[r2SCAN+rVV10] Sc₇Ge₂Te₂ (Imm2): calculated VBM–CBM gap = 0.00 eV
[r2SCAN+rVV10] ordered Mg₀.₂₅Cd₀.₅Zn₀.₂₅Se (I4̄2m), temperature: 300: lattice thermal conductivity along the most conductive direction at 300 K (BTE, r2SCAN) = 6.08 W/(m K), isotropic average of the lattice thermal conductivity tensor at 300 K without isotopic disorder (phonon Boltzmann equation, r2SCAN meta-GGA) = 5.93 W/(m K), four-phonon scattering fraction for heat-carrying modes at 300 K from the Boltzmann transport equation with r2SCAN = 21.0 %, κ-weighted median phonon MFP (r2SCAN, BTE, 300 K) = 101.3 nm, lattice thermal conductivity along the a axis at 300 K from the Boltzmann transport equation with r2SCAN = 6.08 W/(m K), κL along b at 300 K (r2SCAN, phonon BTE) = 6.08 W/(m K)